{"formula": "Cs2CuHgBr5", "sg": "Cmc21", "xc": "r2SCAN+rVV10", "average net Bader charge per Cs atom [e]": 0.84, "average net Bader charge per Cu atom [e]": 0.53, "average net Bader charge per Hg atom [e]": 0.75, "average net Bader charge per Br atom [e]": -0.59}
{"formula": "scandium vanadate (ScVO4)", "sg": "P21/c", "xc": "r2SCAN meta-GGA", "average net Bader charge per Sc atom [e]": 2.14, "average net Bader charge per V atom [e]": 2.40, "average net Bader charge per O atom [e]": -1.13}
{"formula": "potassium calcium lead chloride (K2CaPbCl6)", "sg": "P21/c", "xc": "r2SCAN+rVV10", "average net Bader charge per K atom [e]": 0.87, "average net Bader charge per Ca atom [e]": 1.59, "average net Bader charge per Pb atom [e]": 1.34, "average net Bader charge per Cl atom [e]": -0.78}
{"formula": "rubidium zirconate (Rb2ZrO3)", "sg": "Cmcm", "xc": "r2SCAN meta-GGA", "average net Bader charge per Rb atom [e]": 0.84, "average net Bader charge per Zr atom [e]": 2.48, "average net Bader charge per O atom [e]": -1.39}
{"formula": "thallium manganese protactinium sulfide (Tl3MnPa2S6)", "sg": "C2/m", "xc": "r2SCAN+rVV10", "average net Bader charge per Tl atom [e]": 0.57, "average net Bader charge per Mn atom [e]": 1.26, "average net Bader charge per Pa atom [e]": 2.09, "average net Bader charge per S atom [e]": -1.19}
{"formula": "strontium americium selenide (SrAm2Se4)", "sg": "I-42d", "xc": "r2SCAN+rVV10", "average net Bader charge per Sr atom [e]": 1.47, "average net Bader charge per Am atom [e]": 1.61, "average net Bader charge per Se atom [e]": -1.17}
{"formula": "Mg6Rh2Cu", "sg": "P-3m1", "xc": "r2SCAN meta-GGA", "average net Bader charge per Mg atom [e]": 1.48, "average net Bader charge per Rh atom [e]": -3.73, "average net Bader charge per Cu atom [e]": -1.42}
{"formula": "C16H22F4I2N2", "sg": "P-1", "xc": "r2SCAN+rVV10", "average net Bader charge per C atom [e]": 0.22, "average net Bader charge per H atom [e]": 0.04, "average net Bader charge per N atom [e]": -1.10, "average net Bader charge per I atom [e]": 0.28, "average net Bader charge per F atom [e]": -0.69}